Calculated properties

| Formula | Symmetry | System | Theory | Remark | Quadrupolar coupling constant of ⁹¹Zr [MHz] |
|---|---|---|---|---|---|
| m-zirconium(IV) oxide | - | Ga-on-Zr substitution (Ga$_{Zr}$), charge 0, spin 1/2, about C1 symmetry, nucleus: Zr with 7 O at 2.03 to 2.28 Å, 2.28 Å from the atom with the most spin | DD-PBE0 on HSE06 geometries | a lower, rearranged state exists; the sign means little, as η is near 1 | -27.1 |
| ordered Hf$_{0.5}$Zr$_{0.5}$O$_{2}$ | Pc, No. 7 | Au-on-Hf substitution (Au$_{Hf}$), polar orthorhombic phase, Hf and Zr in alternate (001) planes, charge 0, spin 1/2, about C1 symmetry, nucleus: Zr with 7 O at 2.02 to 2.26 Å, 2.13 Å from the atom with the most spin | DD-PBE0 on HSE06 geometries | not checked against measurements | -31.3 |
| zirconium(IV) silicate (ZrSiO$_{4}$) | I4$_{1}$/amd, No. 141 | vacancy–vacancy defect pair (V$_{Si}$–V$_{O}$), charge -3, spin 1/2, about Cs symmetry, nucleus: Zr with 7 O at 2.00 to 2.36 Å, 3.71 Å from the atom with the most spin | PBEsol on HSE06 geometries | not checked against measurements; the sign means little, as η is near 1 | -43.9 |